Simulation summary

Compound	System	Method	Remark	Initial-state σ(ΔE_B) of Ga 1s across atoms [eV]	Lowest Ga 1s binding energy relative to the mean over Ga atoms (initial state) [eV]	Highest Ga 1s binding energy shift from the atoms' average in the initial-state approximation [eV]
non-crystalline InGaZnO4	24 Ga atoms, quenched structure 2, no defects	r2SCAN	not checked against measurements; a learned potential made the glass	0.25	-0.68	0.41
amorphous GaZnO_x (Ga/Zn = 2/1)	48 Ga atoms, quenched structure 1, no defects	r2SCAN	not checked against measurements; a learned potential made the glass	0.27	-0.50	0.75
amorphous InGaO_x (In/Ga = 3/1)	18 Ga atoms, quenched structure 2, no defects	r2SCAN	not checked against measurements; a learned potential made the glass	0.25	-0.37	0.61
amorphous In-Ga-Zn-O (In:Ga:Zn = 2:1:2)	14 Ga atoms, quenched structure 2, no defects	r2SCAN	not checked against measurements; a learned potential made the glass	0.17	-0.37	0.21